Computed values

Calculations on the neutral Mg(Au) defect in CaMg₄Au₂ (space group P4₂/mnm) (pure-element reservoirs, 28-atom supercell) with revTPSS (remark: doubtful: it includes the strain energy of another functional's geometry) yield a formation energy of 1.91 eV.